First-principles data

H-covered GaN(0001)-(2×2) surface with N adatoms, neutral O atom on N's site, 1.05 nm² cell / r2SCAN+rVV10 (remark: includes a rearrangement of the surface; the polar slab has an unscreened field) / mean length of the O atom's bonds to the host (in an adatom's place): 2.09 Å